Formula  Space group  Method  Log moment slope with log volume  Hydrostatic bulk modulus [GPa]
Ti2FeIrSb2  R3m  r2SCAN  3.28  131
VPt$_{6}$Au  P4/mmm  r2SCAN  3.18  244
Sc$_{8}$Fe$_{2}$Ag  Imm2  r2SCAN  1.29  65.6
Cu$_{3}$Pt$_{4}$O$_{12}$  Im-3  r2SCAN  1.42  229